DFT results

With r2SCAN, we obtain for brittle cleavage along a (100) sheet of Ge solutes occupying Cu lattice sites in Cu [Fm-3m, No. 225] (3.92 Ge per nm² or 1 per 4 primitive cells of the plane, neutral cell, cut between atomic planes 1.79 Å apart) a traction at a rigid opening displacement of 2.2 Å of 4.07 GPa.